DFT results

3C-SiC (F-43m), C on Si's site next to a vacancy of Si, 3C polytype, charge -1, spin 3/2, about Cs symmetry, nucleus: Si with 4 C at 1.83 to 1.94 Å, 3.51 Å from the atom with the most spin, mean of 2 alike; HSE06 hybrid DFT (remark: the isotropic part lacks core polarization); A_iso(²⁹Si): 8.45 MHz; b(²⁹Si) (A∥ = a + 2b): -0.22 MHz
amorphous solid Co65W35, rapid quench from the liquid, moments initialised ferromagnetically; r²SCAN on PBEsol geometries (remark: not fully relaxed; this functional tends to overestimate metals' moments; a learned potential made the glass); average size of the atomic magnetic moments: 0.76 μ_B; maximum local moment size: 1.89 μ_B
amorphous Ga-Zn oxide (Ga:Zn = 5:1), O atom (bonded to 3 Ga at 1.78 to 2.09 Å), defect-free, quenched sample 7; LAK on r²SCAN geometries (remark: such values missed their lab check; a learned potential made the glass); C_Q (e²qQ/h) of ¹⁷O: 4.88 MHz
solution equilibrium [Ba(H2O)9]^2+ + C2H4O7P2^4- <=> [Ba(C2H4O7P2)(H2O)4]^2- + 5 H2O (water as solvent), ligand, in any protonation state: 1-hydroxyethane-1,1-diphosphonate; LC-ωPBE-D3(BJ)/SMD//B3LYP-D4 with no outer waters (remark: the same calculation in ωB97M-V/SMD missed its lab check; the method's mean absolute error on like measurements is 10.4 log units); log10 of the association constant at 25 °C: 19.8
sapphire (aluminum oxide), rhenium replacing aluminum, net spin moment: 2 μB for charge +2, 3 μB for charge +1; DD-r²SCAN; offset ΔQ of the potential energy curve minima for charge states +2 and +1: 1.09 amu^½ Å; peak atomic displacement for the +2/+1 charge-state pair: 0.12 Å
amorphous In-Zn oxide (In:Zn = 2:1), O atom (bonded to 4 In; 3.29 Å from the defect) at an O vacancy holding two H (charge +2; as one H on metal and a hydroxyl; the missing O was bonded to 2 In and 2 Zn; nearest metals Zn at 2.2 Å, In at 2.2 Å, Zn at 2.3 Å, In at 2.6 Å and In at 2.9 Å); r2SCAN meta-GGA (remark: such values missed their lab check; a learned potential made the glass; includes a lasting rearrangement of the glass); C_Q (e²qQ/h) of ¹⁷O: -1.64 MHz; quadrupole asymmetry parameter η: 0.30
adsorbed O atom on PtSi(011) with Si termination, b < a < c setting, O coverage 1.3 nm⁻², lowest-energy site; r²SCAN+rVV10 on rescaled rev-vdW-DF2 geometries (remark: the same calculation in rev-vdW-DF2 missed its lab check on pure metals; metastable, as a structure with a displaced host atom lies lower); energy of adsorption per O atom from H2O gas with release of H2 gas (negative for an exothermic process): -0.41 eV
molybdenum phosphide (MoP) (#187), vacancy-mediated migration of rhenium, substitutional on the Mo site, paired with a Mo vacancy, chemical potentials limited by the elemental phases or spontaneous vacancy formation, competing compounds neglected; r2SCAN meta-GGA (remark: this method missed its lab check; diffusion in real samples may be far faster); activation energy of diffusion with equilibrium vacancies, Mo-rich: 6.27 eV; activation energy of diffusion with equilibrium vacancies, P-rich: 4.86 eV
ordered Hf0.5Zr0.5O2 (#7), vacancy–strontium defect pair (V_O–Sr_Hf), polar orthorhombic phase, Hf and Zr in alternate (001) planes, charge -1, spin 1/2, on the O site with 2 Hf and 1 Zr at a mean 2.11 Å, about C1 symmetry, nucleus: Sr with 7 O at 2.33 to 2.89 Å, part of the defect, 3.67 Å from the atom with the most spin; DD-PBE0 on HSE06 geometries; ∫(ρ↑ − ρ↓) dV over the atom's Voronoi cell: 0.156 electrons
wurtzite aluminum nitride, hydrogen–magnesium defect pair (H_i–Mg_Al), net spin moment: 1 μB for charge -1, 0 μB for charge -2; r2SCAN meta-GGA (remark: one charge is never the lowest (negative U); the pair isn't bound at some charges; such values missed their lab check); relaxation energy in charge state -1, from the equilibrium geometry of charge state -2: 1.10 eV; Huang–Rhys factor on the q = -1 potential energy surface, starting from the q = -2 structure: 17; effective phonon energy at charge -1, -1/-2 configuration coordinate: 60 meV; relaxation energy in charge state -2, from the equilibrium geometry of charge state -1: 1.45 eV; Huang–Rhys factor on the q = -2 potential energy surface, starting from the q = -1 structure: 19; effective phonon energy at charge -2, -1/-2 configuration coordinate: 74 meV
reaction Hf(NH2)CpCl2* → Hf(NH2)CpCl* + Cl* on Hf/N-terminated HfN(100); rev-vdW-DF2 (remark: this method missed its lab check); energy barrier for the surface reaction from the adsorbed initial state: 0.31 eV
non-crystalline InGaZnO4 formed by cooling at 3 kelvin per picosecond, O atom (neighbours Ga at 1.80 Å (which has 4 O), Zn at 1.96 Å (4 O), Zn at 1.99 Å (5 O); 3.98 Å from the defect) at an O vacancy holding one H (charge -1; as H on metal; the missing O was bonded to 2 In and 2 Zn; nearest metals In at 1.7 Å, Zn at 1.9 Å, In at 2.1 Å, Zn at 2.4 Å and Ga at 3.4 Å); LAK on r²SCAN geometries (remark: such values missed their lab check; a learned potential made the glass; it may ionize in a larger cell; metals trap two of the electrons, and in HSE06 such forms are almost never as stable as charge +1); C_Q (e²qQ/h) of ¹⁷O: -4.34 MHz; quadrupole asymmetry parameter η: 0.83
Al(CH3CH(CH2)CH3)2Cp adsorbed on Al-terminated Ni2Al3(10-11); RPBE//rev-vdW-DF2 (remark: the same calculation in rev-vdW-DF2 missed its lab check; an adsorbate's ring lies on the surface, and has nearly left its metal); E_form vs. Al(CH3CH(CH2)CH3)2Cp(g): -0.12 eV; formation energy relative to Al(s), CH4(g) and H2(g): 12.74 eV
Wulff shape of α-PbO2-type (Pbcn) GeO2, bare, built from the faces (001), (100), (110); r²SCAN+rVV10 (remark: not checked against measurements); A_(110)/A_tot: 65 %; A_(001)/A_tot: 33 %; A_(100)/A_tot: 2 %
interstitial O near the interface of Al2SiO5 on GaN(0001), 1.3 Å into the GaN from interface 2, the N face, (000-1), of GaN against Al2SiO5, bonded to 4 Ga at charge +2, bonded to 3 Ga at charge -2; HSE06 hybrid DFT (remark: one site in one model); net spin magnetic moment in charge state -1: 1 μ_B; d_min of the O atom (bond to Ga, q = -1): 1.853 Å; IAO atomic charge of O for the defect in charge state -1: -0.76 e; largest Hirshfeld atomic magnetic moment, on N, in charge state -1: 0.63 μ_B
wurtzite GaN (P63mc), Mn on Ga's site next to P on N's site, charge +1, spin 3/2, about Cs symmetry, nucleus: Ga with 3 N at 1.92 to 1.93 Å and 1 P at 2.25 Å, 3.72 Å from the atom with the most spin, mean of 2 alike; PBEsol on HSE06 geometries; ⁶⁹Ga nuclear quadrupole coupling eQV_zz/h: 11.3 MHz; ∫(ρ↑ − ρ↓) dV over the atom's Voronoi cell: 0.014 electrons